Q: What does DFT (r2SCAN) give for GaZn (P4/mmm) (lattice fixed to that of AgZn) (remark: without LO-TO splitting)?
A: The highest Γ-point phonon frequency is 144 cm-1.

Task: estimate the r2SCAN+rVV10 result for CdSnS2 (P4mm).
Answer: volume 24.4 Å^3/atom